First-principles data

According to r2SCAN+rVV10, the reaction C(CH3)3* → H* + CH2C(CH3)2(g) (β-hydride elimination; the group's β H atom goes to a surface Sb atom that is bonded to its site) at two bonded surface atoms (Ga-C(CH3)3 and bare Sb) on GaSb (110) surface, otherwise clean (periodic surface cell, 1.58 nm²) has a bond distance of the new H-Sb bond in the product state of 1.71 Å.